DFT results

Mn2ZrWO8 in Cmmm, (010) surface, 3.5 Å film; r2SCAN+rVV10 (remark: not the ground state); calculated E_gap: 1.40 eV
Hf6CuAs2 in P-62m, (10-10) surface, 12.7 Å film; HSE06; calculated E_gap: 0.00 eV
MnRhCoGa in F4̄3m; HSE06; calculated E_gap: 0.00 eV
ordered In₀.₂Al₀.₈Sb in Imm2; GW (G0W0@r2SCAN); calculated E_gap: 1.69 eV
Zr₂RuPtGe₂ in Pmc2₁; vdW-DF; calculated E_gap: 0.00 eV
Rb₂CdPb in Cmcm; HSE06; calculated E_gap: 0.33 eV
Ta₂MoMnRu₂ in I4mm; HISS; calculated E_gap: 0.00 eV
BaMgAu₂ in R3̄m, (112̄0) face, 14.1 Å film; HSE06; calculated E_gap: 0.00 eV
ordered PbS₀.₂₅Se₀.₇₅ in P2₁/m; r²SCAN; calculated E_gap: 0.66 eV
HfIrAl₂ in Cmcm; PBEsol; calculated E_gap: 0.00 eV
Ag₆Al in C2/m, (001) face, 18.8 Å film; HSE06; calculated E_gap: 0.00 eV
Ga2AsSb in Pmn21, (110) surface, 8.1 Å film; HISS; calculated E_gap: 1.30 eV [experiment: bulk GaAs0.5Sb0.5 (alloy, F-43m): band gap 0.81 eV]
Cs2KI3 in P-3m1, (11-20) surface, 7.9 Å film; HSE06; calculated E_gap: 4.17 eV
Li₂WO₄ in R3̄; evGW@r2SCAN (remark: doubtful: the k-mesh, or the interpolation on it, may be too coarse); calculated E_gap: 9.28 eV [experiment: optical gap 3.5 eV (indirect-transition Tauc fit, Kubelka-Munk Tauc plot)]
In₆GaBi₂, (001) surface slab, about 8 Å thick (on the ordered crystal's own axes); N12-SX; calculated E_gap: 0.00 eV
LaAg₂Sn in P6₃/mmc, (112̄0) face, 11.9 Å film; HSE12; calculated E_gap: 0.00 eV